Formula  Symmetry  Functional  Hole mass (harmonic mean over directions) [m_e]
AlInO3  R3c, no. 161  DFT (LDA)  2.633